First-principles data

Q: What does PBE0@PBE give for O6TeW (No. 65) (+1.6% equibiaxial strain in (100), other strain components zero)?
A: The calculated Eg^dir is 3.199 eV.

Task: estimate the hybrid DFT (HSE06) result for As4GeS8 (No. 216) (under 4.5 GPa).
Answer: calculated Eg^dir 2.140 eV and median optical transition energy 4.684 eV

Task: estimate the LAK result for GeS2Sr (No. 123).
Answer: calculated Eg^dir 1.118 eV

Q: What does r2SCAN+D3(BJ) give for C7H5NS5 (No. 2) (remark: doubtful: the cells may differ in a second way, such as a distortion that only some of them made, so their differences needn't come from the stated change)?
A: The calculated Eg^dir is 1.298 eV.

Task: estimate the hybrid DFT (HSE06) result for cesium rubidium nickel hydride (CsRbNiH4) (No. 119).
Answer: calculated Eg^dir 2.912 eV

Q: What does DSH give for monoclinic benzene (C6H6) (No. 14) (under 3 GPa)?
A: The calculated Eg^dir is 6.579 eV.

Task: estimate the hybrid DFT (HSE06) result for MgPb3Sn2S6 (P3m1).
Answer: calculated Eg^dir 0.510 eV

Q: What does DFT-PBEsol give for Al2Au2GeO6 (No. 12)?
A: The calculated Eg^dir is 0.793 eV.